DFT results

* tetragonal In6PAs5 in P-4m2: PBEsol elastic stiffness coefficient c44 35.79 GPa, Poisson's ratio from the Hill-averaged bulk and shear moduli 0.297, H_V (empirical estimate) 4.061 GPa, longitudinal sound velocity v_l (polycrystalline) 4.130 km/s, aggregate shear-wave velocity V_S 2.219 km/s, θ_D^el 243.7 K
* HfTa2N in P4/nmm: PET-OMat-S (machine-learned potential) elastic stiffness coefficient c44 89.55 GPa, Poisson's ratio from the Hill-averaged bulk and shear moduli 0.321, longitudinal sound velocity v_l (polycrystalline) 4.564 km/s, aggregate shear-wave velocity V_S 2.342 km/s, θ_D^el 315.2 K
* tetragonal HfCo2Cu in P4/mmm: MACE-MPA-0 (machine-learned potential) elastic stiffness coefficient c44 109.8 GPa, Poisson's ratio from the Hill-averaged bulk and shear moduli 0.299, longitudinal sound velocity v_l (polycrystalline) 5.083 km/s, aggregate shear-wave velocity V_S 2.723 km/s, θ_D^el 383.2 K
* tetragonal ordered Sr0.5Ca1.5Zn in P4/mmm: PET-OMAD-S (machine-learned potential) elastic stiffness coefficient c44 16.77 GPa, Poisson's ratio from the Hill-averaged bulk and shear moduli 0.218, longitudinal sound velocity v_l (polycrystalline) 3.858 km/s, aggregate shear-wave velocity V_S 2.317 km/s, θ_D^el 244.3 K
* Zn4SeTe3 in R3m: PET-OMat-S (machine-learned potential) elastic stiffness coefficient c44 18.27 GPa, Poisson's ratio from the Hill-averaged bulk and shear moduli 0.294, longitudinal sound velocity v_l (polycrystalline) 3.690 km/s, aggregate shear-wave velocity V_S 1.993 km/s, θ_D^el 217.9 K
* GeSi7C8 in F-43m: GFN1-xTB (tight binding) elastic stiffness coefficient c44 171.6 GPa, Poisson's ratio from the Hill-averaged bulk and shear moduli 0.226, H_V (empirical estimate) 20.18 GPa, longitudinal sound velocity v_l (polycrystalline) 10.65 km/s, aggregate shear-wave velocity V_S 6.336 km/s, θ_D^el 928.4 K
* tetragonal ZrIn2Al in I4/mmm: PET-OMat-S (machine-learned potential) elastic stiffness coefficient c44 57.08 GPa, Poisson's ratio from the Hill-averaged bulk and shear moduli 0.216, longitudinal sound velocity v_l (polycrystalline) 4.847 km/s, aggregate shear-wave velocity V_S 2.916 km/s, θ_D^el 347.9 K
* HfNiCuIn in F-43m: HISS+SOC elastic stiffness coefficient c44 94.50 GPa, Poisson's ratio from the Hill-averaged bulk and shear moduli 0.303, longitudinal sound velocity v_l (polycrystalline) 4.633 km/s, aggregate shear-wave velocity V_S 2.464 km/s, θ_D^el 328.7 K
* hexagonal BaPtZn in P-6m2: PET-MAD-S 1.6 (machine-learned potential) elastic stiffness coefficient c44 19.57 GPa, Poisson's ratio from the Hill-averaged bulk and shear moduli 0.334, longitudinal sound velocity v_l (polycrystalline) 3.130 km/s, aggregate shear-wave velocity V_S 1.563 km/s, θ_D^el 176.5 K
* tetragonal Ba2AlTaO6 in P4/mmm: PET-OMAD-S (machine-learned potential) elastic stiffness coefficient c44 119.9 GPa, Poisson's ratio from the Hill-averaged bulk and shear moduli 0.225, longitudinal sound velocity v_l (polycrystalline) 6.424 km/s, aggregate shear-wave velocity V_S 3.829 km/s, θ_D^el 540.5 K
* rhombohedral ordered Ta0.5Nb0.5C in R3m: SevenNet-0 (machine-learned potential) elastic stiffness coefficient c44 116.4 GPa, Poisson's ratio from the Hill-averaged bulk and shear moduli 0.312, longitudinal sound velocity v_l (polycrystalline) 6.486 km/s, aggregate shear-wave velocity V_S 3.389 km/s, θ_D^el 498.2 K
* tetragonal Ga4BP5 in I-4: GFN1-xTB (tight binding) elastic stiffness coefficient c44 54.75 GPa, Poisson's ratio from the Hill-averaged bulk and shear moduli 0.254, H_V (empirical estimate) 6.712 GPa, longitudinal sound velocity v_l (polycrystalline) 6.054 km/s, aggregate shear-wave velocity V_S 3.479 km/s, θ_D^el 423.1 K
* rhombohedral ordered Hg0.25Zn0.75S0.75Se0.25 in R3m: PET-OMAD-S (machine-learned potential) elastic stiffness coefficient c44 22.95 GPa, Poisson's ratio from the Hill-averaged bulk and shear moduli 0.328, longitudinal sound velocity v_l (polycrystalline) 4.282 km/s, aggregate shear-wave velocity V_S 2.164 km/s, θ_D^el 260.2 K
* tetragonal TiRh2Ga in I4/mmm: PET-OMat-S (machine-learned potential) elastic stiffness coefficient c44 93.38 GPa, Poisson's ratio from the Hill-averaged bulk and shear moduli 0.315, longitudinal sound velocity v_l (polycrystalline) 5.694 km/s, aggregate shear-wave velocity V_S 2.957 km/s, θ_D^el 405.2 K
* tetragonal Mg2Pt4Pd2B in I4/mmm: PET-OMAD-S (machine-learned potential) elastic stiffness coefficient c44 51.43 GPa, Poisson's ratio from the Hill-averaged bulk and shear moduli 0.347, longitudinal sound velocity v_l (polycrystalline) 4.287 km/s, aggregate shear-wave velocity V_S 2.074 km/s, θ_D^el 285.1 K
* rhombohedral Mn2CuMoO6 in R3: MACE-MPA-0 (machine-learned potential) elastic stiffness coefficient c44 15.03 GPa, Poisson's ratio from the Hill-averaged bulk and shear moduli 0.373, longitudinal sound velocity v_l (polycrystalline) 4.742 km/s, aggregate shear-wave velocity V_S 2.134 km/s, θ_D^el 310.4 K
* rhombohedral Zn7Se6Te in R3m: MACE-MPA-0 (machine-learned potential) elastic stiffness coefficient c44 20.91 GPa, Poisson's ratio from the Hill-averaged bulk and shear moduli 0.304, longitudinal sound velocity v_l (polycrystalline) 4.103 km/s, aggregate shear-wave velocity V_S 2.175 km/s, θ_D^el 249.0 K
* tetragonal In2Te5 in I4/m: MACE-MPA-0 (machine-learned potential) elastic stiffness coefficient c44 10.98 GPa, maximum zone-centre vibrational frequency of the computational cell 173.5 1/cm, Poisson's ratio from the Hill-averaged bulk and shear moduli 0.158, longitudinal sound velocity v_l (polycrystalline) 2.235 km/s, aggregate shear-wave velocity V_S 1.425 km/s, θ_D^el 140.2 K
* hexagonal CaGe2Si2 in P63/mmc: PET-OMAD-S (machine-learned potential) elastic stiffness coefficient c44 49.54 GPa, Poisson's ratio from the Hill-averaged bulk and shear moduli 0.284, longitudinal sound velocity v_l (polycrystalline) 5.087 km/s, aggregate shear-wave velocity V_S 2.793 km/s, θ_D^el 341.3 K
* rhombohedral Au2In2BiSb in R3m: SevenNet-l3i5 (machine-learned potential) elastic stiffness coefficient c44 4.58 GPa, Poisson's ratio from the Hill-averaged bulk and shear moduli 0.464, longitudinal sound velocity v_l (polycrystalline) 2.743 km/s, aggregate shear-wave velocity V_S 0.713 km/s, θ_D^el 81.06 K
* tetragonal HfPd6In in P4/mmm: PET-OMat-S (machine-learned potential) elastic stiffness coefficient c44 82.32 GPa, Poisson's ratio from the Hill-averaged bulk and shear moduli 0.320, longitudinal sound velocity v_l (polycrystalline) 4.483 km/s, aggregate shear-wave velocity V_S 2.306 km/s, θ_D^el 303.3 K
* trigonal In3PSb2 in P3m1: PET-OMat-S (machine-learned potential) elastic stiffness coefficient c44 16.91 GPa, Poisson's ratio from the Hill-averaged bulk and shear moduli 0.289, H_V (empirical estimate) 3.064 GPa, longitudinal sound velocity v_l (polycrystalline) 3.632 km/s, aggregate shear-wave velocity V_S 1.980 km/s, θ_D^el 204.8 K
* TaRu2Si in P4/mmm: PET-MAD-S 1.6 (machine-learned potential) elastic stiffness coefficient c44 81.79 GPa, Poisson's ratio from the Hill-averaged bulk and shear moduli 0.317, longitudinal sound velocity v_l (polycrystalline) 5.297 km/s, aggregate shear-wave velocity V_S 2.741 km/s, θ_D^el 379.1 K
* rhombohedral In4S3 in R-3m: PBEsol elastic stiffness coefficient c44 27.03 GPa, Poisson's ratio from the Hill-averaged bulk and shear moduli 0.334, longitudinal sound velocity v_l (polycrystalline) 3.592 km/s, aggregate shear-wave velocity V_S 1.795 km/s, θ_D^el 210.8 K
* cubic MgPtPdSn in F-43m: HSEsol elastic stiffness coefficient c44 75.92 GPa, Poisson's ratio from the Hill-averaged bulk and shear moduli 0.369
* Na2BaP2 in I4/mmm: PET-OMAD-S (machine-learned potential) elastic stiffness coefficient c44 26.27 GPa, Poisson's ratio from the Hill-averaged bulk and shear moduli 0.205, longitudinal sound velocity v_l (polycrystalline) 4.455 km/s, aggregate shear-wave velocity V_S 2.712 km/s, θ_D^el 307.8 K
* hexagonal MnCo5 in P-62m: MEAM (force field) elastic stiffness coefficient c44 65.43 GPa, Poisson's ratio from the Hill-averaged bulk and shear moduli 0.327, longitudinal sound velocity v_l (polycrystalline) 5.777 km/s, aggregate shear-wave velocity V_S 2.929 km/s, θ_D^el 438.0 K
* cubic NaScRuH6 in F-43m: PBEsol elastic stiffness coefficient c44 49.83 GPa, Poisson's ratio from the Hill-averaged bulk and shear moduli 0.226, longitudinal sound velocity v_l (polycrystalline) 6.143 km/s, aggregate shear-wave velocity V_S 3.653 km/s, θ_D^el 595.1 K
* In3Ga2AlAs6 in P3m1: PBEsol elastic stiffness coefficient c44 25.45 GPa, Poisson's ratio from the Hill-averaged bulk and shear moduli 0.284, H_V (empirical estimate) 4.645 GPa, longitudinal sound velocity v_l (polycrystalline) 4.416 km/s, aggregate shear-wave velocity V_S 2.425 km/s, θ_D^el 273.8 K
* rhombohedral YInTe2 in R-3m: PBEsol elastic stiffness coefficient c44 33.94 GPa, Poisson's ratio from the Hill-averaged bulk and shear moduli 0.224, longitudinal sound velocity v_l (polycrystalline) 3.261 km/s, aggregate shear-wave velocity V_S 1.944 km/s, θ_D^el 202.1 K
* hexagonal KCuS in P63/mmc: MACE-MPA-0 (machine-learned potential) elastic stiffness coefficient c44 15.21 GPa, Poisson's ratio from the Hill-averaged bulk and shear moduli 0.245, longitudinal sound velocity v_l (polycrystalline) 4.465 km/s, aggregate shear-wave velocity V_S 2.596 km/s, θ_D^el 303.9 K
* rhombohedral FeRhF6 in R-3: PET-OMat-S (machine-learned potential) elastic stiffness coefficient c44 55.07 GPa, Poisson's ratio from the Hill-averaged bulk and shear moduli 0.132, longitudinal sound velocity v_l (polycrystalline) 4.295 km/s, aggregate shear-wave velocity V_S 2.796 km/s, θ_D^el 388.5 K